Within GGA-PBEsol, the (110) surface of La3RhSe2 (I4/mmm) (12.1 Å film) is found to have a calculated electronic band gap of 0.00 eV. Within r²SCAN, the (10-10) surface of Os<sub>2</sub>B<sub>3</sub> (#194) (7.6-Å-thick slab) is found to have a surface energy of 2.73 J m-2. HfVCo<sub>2</sub>Si<sub>2</sub> (#31) was studied in r²SCAN, where its V/N equals 13.0 Å³ per atom. P<sub>Te</sub> (site 1 of 2) in Sc<sub>5</sub>BiTe<sub>4</sub> (#12) (sublattice concentration 1/12) was studied in TM, where its DOS within ~0.4 eV of E<sub>F</sub> equals 0.606 states/eV per atom. A neutral H interstitial in Au7Bi (Fm-3m) (32-atom cell, Au-rich) was studied in PET-OMAD-S (machine-learned potential), where its formation energy E<sub>f</sub> equals 0.48 eV. The (10-10) surface of MgYAl (#194) (4.4-Å-thick slab) was studied in HSE, where its DOS within ~0.2 eV of E<sub>F</sub> equals 0.786 states/eV per atom. Within GGA-PBEsol, Ca<sub>2</sub>Cu<sub>8</sub>Sb<sub>3</sub>As (#38) is found to have a V/N of 17.1 Å³ per atom. V<sub>C</sub>[0] in Sc<sub>2</sub>CS (#166) (28-atom supercell, referenced to the pure elements) was studied in GGA-PBEsol, where its formation energy E<sub>f</sub> equals 0.82 eV. The (11-20) surface of Y<sub>2</sub>SSeH<sub>2</sub> (#164) (9.4-Å-thick slab) was studied in optB88-vdW, where its calculated direct gap E<sub>g</sub>,dir equals 1.977 eV. Within LDA, Bi substituting for Sn in SnSi5C6 (Pmm2) (1 in 6) (remark: doubtful: it includes the strain energy of another functional's geometry) is found to have an energy of substitution of 2.63 eV. Within GGA-PBEsol, the (110) surface of Zr2AuB2 (Cmmm) (9.1 Å film) is found to have a surface energy of 2.76 J m-2. Within r²SCAN, Au substituting for Hg in LiHg2TlS4 (I-42m) (1 in 8) is found to have a lattice constant a of 5.787 Å, a c lattice constant of 11.77 Å, an average nearest-neighbor distance at the 4-coordinate dopant site of 2.466 Å and a change in average atomic volume of -1.042 %.